HfCo2Si2 [I4/mmm], (104) surface, no spin
functional: r²SCAN
specific surface energy: 2.26 J/m^2

Nb4CoSi [P4/mcc], (110) surface plane, no spin
functional: r²SCAN
specific surface energy: 2.74 J/m^2

CaSO4 [P6222], (11-20) surface
functional: r²SCAN
specific surface energy: 0.44 J/m^2

Sc4AlN3 [P6_3/mmc], (10-10) surface plane
functional: r²SCAN
specific surface energy: 1.44 J/m^2